First-principles data

When triclinic K<sub>2</sub>VSe<sub>3</sub> (#2) is calculated with r²SCAN+rVV10, the DOS effective mass m<sub>d</sub>* of the conduction band is 4.8 m0, the effective DOS N<sub>c</sub> (T = 300 K) is 2.7e+20 per cm³, the energy offset of the next same-spin conduction band is 0.02 eV, the valence-band hole effective mass is 8.6 m0, the effective hole mass for density of states calculations is 8.8 m0 and the effective valence band density of states (300 K) is 6.6e+20 per cm³.
When monoclinic CaNTe (#14) is calculated with r²SCAN+rVV10, the DOS effective mass m<sub>d</sub>* of the conduction band is 1.5 m0, the effective DOS N<sub>c</sub> (T = 300 K) is 4.4e+19 per cm³, the energy of the next conduction band above the lowest one is 0.17 eV, the valence-band hole effective mass is 0.54 m0, the effective hole mass for density of states calculations is 0.80 m0 and the effective valence band density of states (300 K) is 1.8e+19 per cm³.
We ran DFT-r2SCAN on trigonal LiBaCoH<sub>6</sub> (#149) and found that its DOS effective mass m<sub>d</sub>* of the conduction band is 5.1 m0, its effective DOS N<sub>c</sub> (T = 300 K) is 2.9e+20 per cm³, its energy of the next conduction band above the lowest one is 1.89 eV, its valence-band hole effective mass is 14 m0, its effective hole mass for density of states calculations is 24 m0 and its effective valence band density of states (300 K) is 2.9e+21 per cm³.
We ran r²SCAN+rVV10 on hexagonal KLuS<sub>2</sub> (potassium lutetium sulfide) (#194) and found that its DOS effective mass m<sub>d</sub>* of the conduction band is 1.3 m0, its effective DOS N<sub>c</sub> (T = 300 K) is 3.8e+19 per cm³, its energy of the next conduction band above the lowest one is 0.30 eV, its valence-band hole effective mass is 0.91 m0, its effective hole mass for density of states calculations is 2.7 m0 and its effective valence band density of states (300 K) is 1.1e+20 per cm³.